Calculated properties

formula  symmetry  system  method  remark  result
Ni single adatom on one-layer WSe2, 3% biaxial stretch  -  -  transition-state theory on r²SCAN+rVV10  this method missed its lab check on barriers; the adatom is metastable, as it's lower once it enters or rearranges the surface  rate per path of hopping in the easiest direction (25 °C) 8.4e-05 s⁻¹; rate per path of hopping in the easiest direction (100 °C) 0.20 s⁻¹; rate per path of hopping in the easiest direction (250 °C) 1400 s⁻¹; rate per path of hopping in the easiest direction (400 °C) 190000 s⁻¹
(0001)-oriented 4H-SiC in which every outermost silicon atom carries one hydrogen atom  -  etch step (*C)3SiH + H2O2(g) → (*C)2SiH(OH) + *C(OH) (H2O2 breaking the Si-C back bond), A_cell = 0.98 nm²  r²SCAN+rVV10  not checked against measurements; on the hexagonally stacked one of this polytype's two terraces; other bonds change too  reaction energy (from the separated reactants to the product) -0.30 eV
bare Cu(111)  -  C atom (bonded to 3 F and C; one of 2 alike) of intact adsorbed hexafluoroacetylacetone (enol), coverage 1.14 per nm²  PBEsol ΔSCF on r²SCAN+rVV10 geometries  not checked against measurements  core-level C 1s binding-energy shift (relative to C bonded to 3 F and C in gaseous Hhfac, a mean over 2 such atoms, after adding the adsorbate-free surface's work function) -2.75 eV
amorphous 2:1:3 indium-gallium-zinc oxide  -  O atom (bonded to 1 In and 2 Ga; 2.81 Å from the defect) at interstitial H (charge +1; as a hydroxyl; nearest metals Ga at 2.4 Å, In at 2.5 Å, Zn at 2.6 Å, Zn at 2.7 Å and In at 3.2 Å)  LAK on r²SCAN geometries  such values missed their lab check; a learned potential made the glass; includes a lasting rearrangement of the glass  quadrupole coupling C_Q of ¹⁷O 4.61 MHz
wurtzite GaN  P63mc, hexagonal  Al-Zn pair (Al(Ga)–Zn(Ga)), charge -1, atom: N with 1 Al at 1.85 Å, 2 Ga at 1.91 to 1.92 Å and 1 Zn at 2.03 Å, 1.9 Å from the defect  r²SCAN  -  Bader charge of N (ground state) -1.81 e; change in the Bader charge of N (from the perfect crystal) -0.20 e
P-doped silica glass (PSG, atomic P/Si = 1/8, Si32P4O74 supercell)  -  reaction Si-O + CH3OH → Si-OCH3 + H-O of one molecule with one Si-O bond, product of attack on a representative 1.61 Å Si–O bond, attacked Si initially coordinated by 4 O, leaving O by 2 Si at 162° to that bond  r²SCAN+rVV10  the glass is a bond-switching model  distance from the attacked Si to the leaving O 3.18 Å; distance from the attacked Si to the molecule's O 1.62 Å; distance from the molecule's O to the transferred H 2.91 Å; distance from the leaving O to the transferred H 0.97 Å
reaction ZrCp2Cl2* → ZrCpCl2* + (Cp)* on Si-terminated ZrSi2(021) (axes c < a < b)  -  -  RPBE//rev-vdW-DF2  the barrier may be far too high, as the path may not begin at the reactant's lowest pose; the saddle is mainly another motion than the bond's breaking  energy of the transition state relative to the gas-phase reactant 1.68 eV
Pca2₁ HfO2 with 12.5% Gd on cation sites, compensated by vacancies on 3.12% of O sites  -  in-plane lattice fixed to the polar phase's (111) plane at 0% biaxial strain, most stable orientation of this phase, one Hf28Gd4O62 special quasirandom structure  LDA  not checked against measurements; 4f levels left out  calculated band gap (counting any defect levels) 3.8 eV
Pd diffusion along the coincidence interface of Rh(111) with Ti-terminated TiN(111)  -  matched at 16:13 surface cells, rotated by 13.9°, TiN strained by -0.4% and -0.4%  RPBE  the same calculation in r2SCAN missed its lab check; an idealized interface  energy of the substitutional Pd above the most stable state of Pd there 0.00 eV
AlAs  F-43m, cubic  isotropic in-plane tensile strain, (100) orientation, out-of-plane lattice spacing optimized  r²SCAN  -  strain normal to the plane (at 24% biaxial strain) -31.5 %
WO2F2 adsorbed on Si-terminated tetragonal WSi2(112) precovered with 4.8 O per nm²  -  1.24 nm² cell  rev-vdW-DF2  the surface itself rearranges  net Bader charge on the adsorbate -2.12 e; work function change on adsorption 0.18 eV; highest harmonic wavenumber of the adsorbate 735 cm-1
non-crystalline In-Ga oxide of metal composition In:Ga = 1:2  -  O atom (bonded to 1 In and 2 Ga; 3.32 Å from the defect) at an O vacancy with one H 2.3 Å away (charge -1; as H on metal; the missing O was bonded to 1 In and 3 Ga; the metals nearest to the vacant site are Ga at 1.6 Å, Ga at 1.7 Å, Ga at 2.3 Å, In at 2.7 Å and Ga at 3.3 Å)  HSE06 on r²SCAN geometries  such values missed their lab check; a learned potential made the glass; metals trap two of the electrons, and in HSE06 such forms are almost never as stable as charge +1  quadrupole coupling C_Q of ¹⁷O 6.03 MHz
O-deficient orthorhombic Pca2_1 ZrO2 with uncompensated vacancies on 3.12% of the O sites  -  (001) film, 0% biaxial, Zr32O62 cell, uniform switching via Pbcm (O across cation planes)  r²SCAN+rVV10  this method missed its lab check; real films switch at far lower fields  intrinsic coercive field from the path's steepest slope (forward) 12.4 MV/cm; intrinsic coercive field from the path's steepest slope (backward) 12.2 MV/cm
ferroelectric Ta2Bi2SrO9  -  Sc substituting for Ta  HSE06  a further charge may be stable  highest stable charge 2 e; lowest stable charge -2 e
Si(110)/SiO2/HfO2 stack  -  O atom (bonded to 3 Hf at 2.01 to 2.21 Å; 2.9 Å from the defect's centre; 2.9 Å into the amorphous HfO2 from the SiO2/HfO2 interface nearest the channel's upper face) at an O vacancy (charge 0; 3.5 Å into the amorphous HfO2 from the SiO2/HfO2 interface nearest the channel's upper face) in a stack  PBEsol ΔSCF on HSE06 geometries  atoms' shifts narrowly missed their lab check; one small model of the interface; includes this model's interface dipole  final-state (screening) part of the O 1s shift (relative to the mean line inside the amorphous SiO2 on the channel's upper face without the defect) -1.39 eV
aqueous-phase scission of the aluminum–oxygen bond in AlF2(H2O)-OAl(OH)2(H2O) (a molecular model for Al2O3) by the HF2⁻ ion  -  plus 3 explicit H2O, etchant conc. 1 M, route beginning with attachment of the incoming group to the metal  PBE0-D3(BJ)/SMD//B3LYP-D4  this method missed its lab check; the change with temperature is unreliable; the metal has fewer neighbors than in many solids, so may react far more easily than its film; the metal may hold too few waters; ωB97M-V's barriers on metals are below measured ones; forms with a further bridge, which can be much lower, were left out  log10 of the Eyring rate per bond in s⁻¹ (80 °C, 1 mol/L of etchant) 8.0